Within EV93, trigonal ordered In$_{0.125}$Ga$_{0.375}$Al$_{0.5}$N in P3m1, #156 (+2.25% uniaxial deformation along [0001]) is found to have a calculated smallest valence-to-conduction band gap at the same k-point of 1.444 eV.
Within HSE06, orthorhombic HfO$_2$ in Pbcn, #60 (-0.75% uniaxial deformation along [001]) is found to have a calculated smallest valence-to-conduction band gap at the same k-point of 6.450 eV, a strain energy per atom of 0.572 meV/atom and a longitudinal stress in uniaxial tension (+) or compression (−) of -1.796 GPa. In experiments on unstrained HfO2 (phase not stated), the smallest direct gap is 5.9 eV.